First-principles data

* SbTlF₆ (space group R3̄, rhombohedral): GGA-PBEsol hole mass (harmonic mean over directions) 2.288 m_e, shear modulus (Hill average) 1.92 GPa, Young's modulus (Hill average) 4.09 GPa, elastic constant C11 3.86 GPa, elastic constant C12 -1.34 GPa, elastic constant C13 1.65 GPa
* BaSnSSe (space group Pmm2, orthorhombic), lattice parameters set to SrSnSSe values: r²SCAN calculated smallest direct gap 0.264 eV
* MnS₂ (space group R3̄m, rhombohedral), +3.6% (0001) biaxial strain: HSE largest spin moment on one atom 3.547 μB; vs expt.: unstrained MnS2 (pyrite, Pa-3): ordered moment = 5 μB (for Mn)
* cubic AlSb, -1% uniaxial strain parallel to [111]: r²SCAN lowest optical phonon at the zone centre (negative if imaginary) 316.9 cm⁻¹, mean lattice thermal conductivity at 300 K 60.30 W/(m K), lattice thermal conductivity across the c axis at 300 K 60.50 W/(m K), lattice thermal conductivity along the c axis at 300 K 59.89 W/(m K), mean lattice thermal conductivity at 300 K with a single isotope of each element 63.34 W/(m K); vs expt.: AlSb (F-43m): thermal conductivity = 60 W/(m K) (298 K, undoped); unstrained AlSb (sphalerite, F-43m): thermal conductivity = 60 W/(m K) (300 K)
* La₄Lu₃ScO₁₂ (space group P1̄, triclinic): LDA (remark: doubtful: it includes the strain energy of another functional's geometry) energy of mixing from LaLuO3 and LaScO3 in the Pnma structure 5.929 meV/atom
* K₂LuAlO₄ (space group P2/m, monoclinic): optB88-vdW hole mass (harmonic mean over directions) 1.380 m_e
* MgZn₄S₅ (space group I4̄m2, tetragonal): PET-MAD-S 1.6 (machine-learned potential) elastic constant C44 42.37 GPa, Poisson's ratio (Hill average) 0.313, longitudinal speed of sound in a polycrystal 5.542 km/s, transverse speed of sound in a polycrystal 2.893 km/s, elastic Debye temperature 354.0 K
* Hf₂NbZn (space group P4/mmm, tetragonal): GGA-PBEsol phonon-limited resistivity at 300 K 33.7 μΩ cm
* Mg₄VSbAs₆ (space group Cm, monoclinic): PET-OMAD-S (machine-learned potential) bulk modulus 48 GPa
* Zn₂Cd₄SeTe₅ (space group P3m1, trigonal), -3% (0001) biaxial strain: BEEF-vdW volume 32.4 Å³/atom
* Ca₂HgSSe₂ (space group Cmc2₁, orthorhombic): r²SCAN volume 29.7 Å³/atom
* SrClBr (space group R3̄m, rhombohedral): B3PW91 calculated band gap 6.26 eV